Computed values

[DFT-HSE06] a-Al2O3 on a-InGa3Zn2O8, In atom (bonded to 6 O at 2.06 to 2.43 Å; 2.4 Å from the defect's centre; 5.3 Å into the amorphous InGa3Zn2O8 from the other interface) at an O vacancy (charge +2; 6.5 Å into the amorphous InGa3Zn2O8 from the interface) in a stack (remark: one small model of the interface; includes a wider rearrangement of the stack; atoms move off their sites): ground-state IAO charge of In = 1.23 e